Simulation summary

PBEsol+D3(BJ) predicts that the (1 0 0) facet of SrAu2SnS4 (space group I222) (16.2 Å thick film) (remark: doubtful: it includes the strain energy of another functional's geometry) has a γ_surf of 0.84 J/m2.

GGA-PBEsol gives the (10-10) facet of Au7Cu2 (space group P-62m) (13.3 Å thick film) a γ_surf of 1.26 J/m2.